Computed values

otherwise H-passivated Si(001)-(2×1) surface, band of the C-H stretch of CH bonded to C and Si (2 modes per cell) at the reacting site after the step C2H2(g) → C2H2* (at the two atoms of one dimer (bare Si and bare Si)), supercell cross-section 2.4 nm²
functional: PBEsol
remark: not checked against measurements; the product may have lower forms
infrared intensity (per cell, field normal to the surface): 10 km/mol

(0001)-oriented β-Si3N4 with 6.0 NH2 and 6.0 NH surface species per nm², band of the antisymmetric N-H stretch of hydrogen-bonded NH2 bonded to Si (the higher in wavenumber of 2 such; one mode per cell) at the reacting site after the step N-MoF5* + NH3 → N-MoF4(NH2)* + HF (earlier: MoF6 binds at N-H and loses F as HF; one surface proton had also moved), supercell cross-section 1.5 nm²
functional: PBEsol
remark: not checked against measurements; the product may have lower forms; rough, from few k-points
infrared intensity (per cell, summed over both in-plane directions): 130 km/mol

hydroxylated α-cristobalite SiO2(101) (single silanols, 4.9 OH/nm²), band of the Si-O stretch of OH bonded to Si (mixed with the bend of OH bonded to Si; motion of the slab's own bonds; 3 modes per cell) at the reacting site before the step O-H* + SiMe2(NMe2)2 → O-SiMe(NMe2)2* + CH4, supercell cross-section 1.6 nm²
functional: r²SCAN+rVV10
remark: not checked against measurements
infrared intensity (per cell, field normal to the surface): 300 km/mol